CeRu4Sn6 (I-42m)
functional: DFT-r2SCAN
remark: doubtful: the gap is so narrow that the bands may be crossed or inverted
calculated smallest direct gap: 0.179 eV

trigonal Sr₂CN₂F₂(101̄1) surface (P3̄m1, trigonal), 9.6 Å thick layer
functional: DFT-PBEsol
calculated smallest direct gap: 3.527 eV

monoclinic BeAs₂(100) surface (P2₁/c, monoclinic), 8.4 Å thick layer
functional: PBEsol+D3(BJ)
calculated smallest direct gap: 1.204 eV

MgCd2Zn2S5 (Imm2)
functional: HISS+SOC
calculated smallest direct gap: 3.228 eV
hole mass (harmonic mean over directions): 0.577 m_e

monoclinic Ag₂CdGeSe₃Te(010) surface (Cm, monoclinic), 8.4 Å thick layer
functional: HISS
calculated smallest direct gap: 2.187 eV

monoclinic RhSbO₄(010) surface (P2₁/c, monoclinic), 4.6 Å thick layer
functional: DFT-r2SCAN
calculated smallest direct gap: 1.224 eV

CdZn3S3Se (Cm)
functional: DFT-HSE06
calculated smallest direct gap: 2.622 eV

Rb2SiF6 (Fm-3m)
functional: DFT-PBEsol
calculated smallest direct gap: 7.273 eV

orthorhombic KTlCdSnTe₄(010) surface (I222, orthorhombic), 16.8 Å thick layer
functional: HISS
calculated smallest direct gap: 2.233 eV

tetragonal SnMoO₄(110) surface (I4₁md, tetragonal), 4.7 Å thick layer
functional: DFT-HSE06
remark: not the ground state
calculated smallest direct gap: 3.885 eV
largest spin moment on one atom: 0.000 μB

orthorhombic ordered Ga₀.₄Al₀.₆As₀.₆Sb₀.₄ (Imm2, orthorhombic)
functional: r2SCAN+SOC
calculated smallest direct gap: 0.935 eV

monoclinic ordered Hf₀.₅Zr₀.₅SSe (P2₁/m, monoclinic), 2D sheet, 2 layers thick
functional: HISS
calculated smallest direct gap: 1.836 eV

monoclinic ordered Cd₀.₇₅Hg₀.₂₅S₀.₇₅Se₀.₂₅(010) surface (Cm, monoclinic), 4.2 Å thick layer
functional: DFT (LDA)
calculated smallest direct gap: 2.265 eV

monoclinic PbSnS₂ (P2₁/c, monoclinic)
functional: HISS
calculated smallest direct gap: 1.804 eV

orthorhombic Sr₃SiCl₂ (Immm, orthorhombic)
functional: HISS
calculated smallest direct gap: 0.843 eV
hole mass (harmonic mean over directions): 0.363 m_e

rhombohedral ordered Mg₀.₂₅Zn₀.₇₅Se₀.₇₅Te₀.₂₅ (R3m, rhombohedral)
functional: HISS+SOC
calculated smallest direct gap: 1.674 eV
hole mass (harmonic mean over directions): 0.291 m_e

LiYI4 (P2/m), sheet, 2 layers
functional: HSE06+D3
calculated smallest direct gap: 3.273 eV

K2TlVSe4 (I-42m), (001) surface, 15.3 Å film
functional: DFT-HSE06
calculated smallest direct gap: 1.943 eV

trigonal SrOs₂O₆(101̄1) surface (P3̄1m, trigonal), 10.2 Å thick layer
functional: DFT-HSE06
calculated smallest direct gap: 0.258 eV

orthorhombic BaMg₂S₃ (Immm, orthorhombic)
functional: HSEsol
calculated smallest direct gap: 3.212 eV

tetragonal ordered CdS₀.₂Se₀.₈(100) surface (I4̄, tetragonal), 4.8 Å thick layer
functional: DFT-HSE06
calculated smallest direct gap: 2.656 eV

MgH2OCl2 (Pnma), (100) surface, 13.2 Å film
functional: TASK
calculated smallest direct gap: 7.558 eV

Sr2ZnPAs (P21/m), (100) surface, 7.0 Å film
functional: HISS
calculated smallest direct gap: 1.331 eV

rhombohedral KIrSe₂(112̄0) surface (R3̄m, rhombohedral), 7.7 Å thick layer
functional: N12-SX
calculated smallest direct gap: 1.297 eV

tetragonal SrSiAs₂(110) surface (I4̄2d, tetragonal), 7.5 Å thick layer
functional: N12-SX
calculated smallest direct gap: 2.001 eV

monoclinic ordered Cs₀.₂Rb₀.₈F(100) surface (C2/m, monoclinic), 17.4 Å thick layer
functional: DFT-HSE06
calculated smallest direct gap: 5.509 eV

trigonal ScIn₂N₃(112̄0) surface (P3m1, trigonal), 3.5 Å thick layer
functional: DFT-HSE06
calculated smallest direct gap: 2.250 eV

monoclinic RhAsP (P2₁/c, monoclinic)
functional: HSEsol
calculated smallest direct gap: 0.988 eV

rhombohedral Li₄BaAs₂(101̄1) surface (R3̄m, rhombohedral), 11.4 Å thick layer
functional: DFT-HSE06
calculated smallest direct gap: 1.808 eV

monoclinic Mg₂TaN₃(110) surface (C2/c, monoclinic), 9.9 Å thick layer
functional: DFT-PBEsol
calculated smallest direct gap: 1.969 eV

monoclinic Cu₂CdSiS₃Se(010) surface (Cm, monoclinic), 3.9 Å thick layer
functional: DFT (LDA)
calculated smallest direct gap: 1.963 eV

orthorhombic Rb₂PdCl₃I(110) surface (Amm2, orthorhombic), 10.3 Å thick layer
functional: WC
calculated smallest direct gap: 1.159 eV